Calculated properties

formula	symmetry	method	ΔEf [eV/atom]
Sr2PdIn6	P-3m1	r²SCAN	-0.50
Sr2La2O5	Cmcm, orthorhombic	r²SCAN	-3.31